Simulation summary

Ge3N4 in I-43d, neutral vacancy on the N sublattice (V_N), 28-atom supercell / PBE+D3 (remark: doubtful: the moment doesn't fit the electron count, so bands are partly filled on this k-mesh) / total magnetization of the cell: 0.892 μB / maximum local spin moment: 0.065 μB
Al7P2As5 in R3m, neutral vacancy on the P sublattice (V_P) (site 1 of 2), 56-atom supercell / DFT (LDA) (remark: doubtful: the moment doesn't fit the electron count, so bands are partly filled on this k-mesh) / total magnetization of the cell: 0.556 μB / maximum local spin moment: 0.090 μB
orthorhombic BaBr2, substitutional Se on the Br site (Se_Br) (3-fold site), 1 of 16 replaced / DFT-PBEsol / total magnetization of the cell: 0.999 μB / maximum local spin moment: 0.466 μB
HfSnO4 in P21/m, neutral Hf vacancy, 24-atom cell / DFT (LDA) / total magnetization of the cell: 3.999 μB / maximum local spin moment: 0.579 μB
ordered Si0.5Sn0.5 in P3m1, neutral vacancy on the Sn sublattice (V_Sn) (site 1 of 3), 24-atom supercell / revPBE (remark: doubtful: the moment doesn't fit the electron count, so bands are partly filled on this k-mesh) / total magnetization of the cell: 0.512 μB / maximum local spin moment: 0.327 μB
Mg3CdZn2O6 in P3m1, neutral vacancy on the Zn sublattice (V_Zn) (site 1 of 2), 36-atom supercell / DFT (LDA) (remark: doubtful: the moment doesn't fit the electron count, so bands are partly filled on this k-mesh) / total magnetization of the cell: 1.747 μB / maximum local spin moment: 0.277 μB
YAlN2 in R-3m, substitutional Zn on the Y site (Zn_Y), 1 of 7 replaced / DFT-r2SCAN / total magnetization of the cell: 0.926 μB / maximum local spin moment: 0.090 μB
Sr6GaN5 in P6_3/mcm, substitutional C on the N site (C_N) (3-fold site), 1 of 10 replaced / DFT-PBE / total magnetization of the cell: 1 μB / maximum local spin moment: 0.364 μB